Computed values

diamond cubic Si (Fd-3m, #227), Ag on a lattice site, charge +1, spin 1, about Cs symmetry by PBEsol on HSE06 geometries (remark: the ground state is unsure) -> N↑ − N↓ summed over all Ag atoms 0.26 electrons, N↑ − N↓ summed over all Si atoms 1.74 electrons
3C-SiC, substitutional Ag impurity at the Si site, 3C polytype, charge -1, spin 1, about C3v symmetry by PBEsol on HSE06 geometries -> N↑ − N↓ summed over all Ag atoms 0.32 electrons, N↑ − N↓ summed over all C atoms 1.47 electrons, N↑ − N↓ summed over all Si atoms 0.21 electrons
wurtzite GaN (P63mc, #186), substitutional Ag impurity at the Ga site, charge 0, spin 1, about Cs symmetry by PBEsol on HSE06 geometries -> N↑ − N↓ summed over all Ag atoms 0.45 electrons, N↑ − N↓ summed over all Ga atoms 0.05 electrons, N↑ − N↓ summed over all N atoms 1.50 electrons
m-ZrO2, substitutional Ag impurity at the Zr site, charge 0, spin 1/2, about C1 symmetry by DD-PBE0 on HSE06 geometries (remark: a lower, rearranged state exists) -> N↑ − N↓ summed over all Ag atoms 0.00 electrons, N↑ − N↓ summed over all O atoms 1.03 electrons, N↑ − N↓ summed over all Zr atoms -0.03 electrons